{"compound": "AlLiNaKH6", "space_group": "F-43m, no. 216", "method": "GGA-PBEsol", "atomic volume [A^3/atom]": 10.6}
{"compound": "Ti4RuPd", "space_group": "P4/mmm", "method": "r2SCAN meta-GGA", "mean density of states in a window of roughly ±0.2 eV centred on EF [states/eV per atom]": 0.660, "direction-averaged ωp [eV]": 3.888, "free-carrier plasma energy in the ab plane [eV]": 4.181, "ωp ∥ c [eV]": 3.221, "direction-averaged ρλ [10⁻¹⁶ Ω m²]": 12.58, "ab-plane ρ × λ [10⁻¹⁶ Ω m²]": 11.12}
{"compound": "Ga3Ni2Co", "space_group": "P4/mmm, no. 123", "system": "P = 2 GPa", "method": "DFT-LDA", "mean density of states in a window of roughly ±0.2 eV centred on EF [states/eV per atom]": 0.546}
{"compound": "YCN2F", "space_group": "Cmcm", "method": "HSE06 hybrid DFT", "calculated bandgap [eV]": 4.08}